Simulation summary

- ScCsGeCl6 in P312, #149: r2SCAN+rVV10 G 3.7 GPa, Young's modulus 10.3 GPa, ν 0.40, density ρ 2.59 g cm⁻³, K 16.7 GPa, universal anisotropy factor AU 10